DFT results

- 4H-SiC with an amorphous In0.6Si0.4O1.46N0.16 overlayer: r2SCAN (remark: a learned potential made the glass) ε_inf (insulator) 3.514